Crystal & Method & Remark & ΔE$_{diss}$(0 K) [eV] \\
\hline
gas-phase dissociation TeCl(NMe2) → TeCl + NMe2 & r2SCAN-D4//ωB97X-D3(BJ) & not checked against measurements & 1.79 \\
gas-phase dissociation InCl(NEt2) → InCl + NEt2 & PBE0-D3(BJ)//ωB97X-D3(BJ) & not checked against measurements & 0.55 \\
gas-phase bond fission of HfOCl$_2$ yielding HfCl$_2$ + O & ωB97M-V//ωB97X-D3(BJ) & not checked against measurements & 7.08 \\
bond scission in a free GeH$_3$(SiH$_3$) molecule to form GeH$_3$ and SiH$_3$ & CCSD(T)//ωB97X-D3(BJ) & not checked against measurements & 3.10 \\
the gas-phase dissociation Mg(OMe) → Mg + OCH3 & ωB97M-V//ωB97X-D3(BJ) & not checked against measurements & 2.22 \\
gas-phase dissociation TiPhCl3 → TiPhCl2 + Cl & ωB97M-V//ωB97X-D3(BJ) & not checked against measurements & 3.97 \\
bond scission in a free ScCl$_3$(AsH$_3$) molecule to form ScCl$_3$ and AsH$_3$ & r2SCAN-D4//ωB97X-D3(BJ) & not checked against measurements & 0.78 \\
gas-phase bond fission of MoHF$_3$ yielding MoHF$_2$ + F & B2GP-PLYP-D3(BJ)//ωB97X-D3(BJ) & not checked against measurements & 5.20 \\